Computed values

Mg-doped, O-deficient anatase TiO₂ (1 Mg_Ti + 1 V_O in 16 f.u.), lowest-energy configuration found, zero stress, space group Pm, axes of the ideal anatase cell with a ≤ b by PBEsol on r2SCAN+rVV10 geometries (remark: this method missed its lab check) → ion-clamped dielectric constant in the a direction 6.41, high-frequency relative permittivity ε∞ in the b direction 6.12, clamped-ion dielectric constant in the c direction 5.87
the gas-phase reaction SnCpCl3 → SnCpCl2 + Cl by a collision-limit estimate on PBE0-D3(BJ) (remark: not checked against measurements) → log10 of the upper limit to the high-pressure-limit rate constant (s⁻¹) at 200 °C -20.2, log10 of the upper limit to the high-pressure-limit rate constant (s⁻¹) at 300 °C -13.6, log10 of the upper limit to the high-pressure-limit rate constant (s⁻¹) at 400 °C -9.0
atomic O adsorbed on Al/Ni-terminated NiAl(110) precovered with 4.3 CO per nm², slab cell with a surface area of 0.94 nm² by r2SCAN+rVV10//rev-vdW-DF2 (remark: the same calculation in rev-vdW-DF2 missed its lab check on clean surfaces) → ΔE_form (ref. H₂O(g) and H₂(g)) -1.26 eV, ΔΔE_ads vs. clean surface (positive = weaker binding) -0.43 eV
Cu(100) slab with a single As-for-Cu substitution at 5.4 Å depth by RPBE on rescaled rev-vdW-DF2 geometries (remark: the same calculation in rev-vdW-DF2 missed its lab check on pure metals) → substitution energy of As for Cu (As referenced to gas-phase AsH₃ minus 3/2 H₂, Cu to solid Cu) -0.17 eV
gaseous AlMe(nPr)⁻, singlet, anion of: methyl(propyl)aluminium by ωB97X-D3(BJ) → Al–C distance (center to ligand) 2.050 Å, C–Al–C valence angle 97 °
Mn diffusion along the coincidence interface of Cu(111) with β-Si3N4(0001), lattices matched 9:1 by surface cells, in-plane rotation 0°, Si₃N₄ lattice strained to fit by -0.3% and -0.3% by r2SCAN (remark: this method missed its lab check; an idealized interface) → substitutional manganese energy relative to the most stable manganese state there 0.00 eV, energy of the Mn–vacancy complex on Cu sites above the most stable Mn configuration there 0.65 eV, Mn interstitial(cy) energy relative to the Mn ground-state configuration there 0.42 eV
Si (Fd3̄m, cubic), tensile axis ∥ [211], all other σij = 0 by r2SCAN → min. Si-Si distance at max. stress (neighbors defined at zero strain) 2.35 Å, length of the longest original Si–Si bond at the stress maximum 2.73 Å
amorphous InGaZnO4 with 6.9 OH per nm², reaction O-H* + Ti(NMe2)4 → O-Ti(NMe2)3* + HNMe2 (first ligand exchange), 1.16 nm² cell by r2SCAN+rVV10 (remark: not checked against measurements; one patch of a glass that a learned potential made; other bonds change too) → reaction energy ΔE, separated reactants → separated products -2.29 eV, reaction energy ΔE, separated reactants → adsorbed products (before desorption) -2.90 eV, E_des of the gaseous product 0.61 eV
boron at the (112̄4)[11̄00] symmetric tilt grain boundary in hcp ruthenium, one solute per 0.65 nm² of boundary area by r2SCAN (remark: this method missed its lab check) → energy change on moving the solute from an interstitial site in bulk Ru to the most stable segregation site -2.31 eV
near-interfacial V_O in an amorphous Al₂O₃/InGaZn₄O₇ bilayer, both layers amorphous, 1.9 Å from interface 1 in a-Al₂O₃, coordinated by 4 Al by HSE06 (remark: one site in one model; shallow levels aren't counted; a lower structure may be missing) → stable defect charge from VBM to CBM of amorphous InGaZn₄O₇ 2 e
α-In₂Se₃-like monolayer In₂S₃, at -2% biaxial strain, in a form that is polar, but stacked as AbBaC, on the polar form's lattice by PBEsol (remark: not checked against measurements) → ΔE relative to the polar phase 8.95 meV per 5-atom cell
Ti(N(CH3)2)2Cp adsorbed on N/Ti-terminated TiN(100) by optB88-vdW//rev-vdW-DF2 (remark: the same calculation in rev-vdW-DF2 missed its lab check) → formation energy ΔEf with respect to solid titanium and gaseous CH₄, NH₃ and H₂ 5.18 eV
the reactant complex of the gas-phase ligand exchange WO2Cl2 + Al(CH3)3 → WO2(CH3)Cl + Al(CH3)2Cl, singlet by ωB97M-V//ωB97X-D3(BJ) (remark: not checked against measurements) → enthalpy relative to the separated reactants at 298 K -62.1 kJ mol⁻¹
AlN(101̄0) passivated with one NH₂ group on every outermost Al and one H atom on every outermost N, band of the symmetric Si-C stretch of CH3 bonded to Si (mixed with the wag of NH2 bonded to Al; one mode per cell) at the reacting site after the step N-H* + SiMe3(NMe2) → N-SiMe3* + HNMe2, 0.9 nm² per periodic cell by r2SCAN+rVV10 (remark: not checked against measurements; the product may have lower forms; less sure, as it couples to atoms that were held) → IR intensity per cell with the field normal to the surface 0.4 km/mol
4H-SiC (P6₃mc, hexagonal), Fe in an interstitial position (Feᵢ), 4H polytype, charge +1, spin 3/2, about C3v symmetry, nucleus: Fe with 6 C at 2.08 to 2.37 Å and 6 Si at 2.15 to 2.48 Å, part of the defect and with the most spin by HSE06 → atomic spin population (Voronoi partitioning) 2.599 electrons, Ns↑ − Ns↓ in the atom's PAW sphere 0.011 electrons, p-orbital spin population in the atom's PAW sphere 0.022 electrons, integrated d spin density inside the atomic PAW sphere 2.542 electrons
gas-phase ion-pair formation e⁻ + Zr(OMe)4(OH2) → Zr(OMe)3(OH2)⁺ + OCH3⁻ + e⁻ by PBE0-D3(BJ)//ωB97X-D3(BJ) (remark: not checked against measurements) → thermochemical threshold Eth(0 K) 7.81 eV